compound, system, method, remark, result
the gas-phase dissociation GaMe2(OPh)⁻ → GaMe2⁻ + OPh, -, ωB97M-V//ωB97X-D3(BJ), not checked against measurements, dissociation energy at 0 K 2.89 eV
gas-phase dissociative ionization e⁻ + CuCp(NCMe) → Cu(NCMe) + Cp⁺ + 2 e⁻, NCMe: acetonitrile, PBE0-D3(BJ)//ωB97X-D3(BJ), not checked against measurements, thermochemical threshold energy at 0 K 11.57 eV
the gas-phase ligand exchange Ga(CH3)3 + Al(C2H5)3 → Ga(C2H5)(CH3)2 + Al(C2H5)2(CH3), -, ωB97M-V//ωB97X-D3(BJ), not checked against measurements, reaction enthalpy at 298 K -3.6 kJ/mol; Gibbs energy of reaction at 100 °C and 1 bar -12.1 kJ/mol; Gibbs energy of reaction at 200 °C and 1 bar -14.6 kJ/mol; Gibbs energy of reaction at 300 °C and 1 bar -17.0 kJ/mol; Gibbs energy of reaction at 400 °C and 1 bar -19.5 kJ/mol
a-InGaZnO (In:Ga:Zn = 4:1:1), "O atom (bonded to 3 In; 3.02 Å from the defect) at an O vacancy holding one H (charge +1; as H on metal; the missing O was bonded to 3 In and 1 Zn; nearest metals Zn at 1.9 Å, In at 2.1 Å, In at 2.2 Å, In at 2.4 Å and In at 3.6 Å)", HSE06 on r2SCAN geometries, such values missed their lab check; a learned potential made the glass, quadrupole coupling C_Q of ¹⁷O 2.29 MHz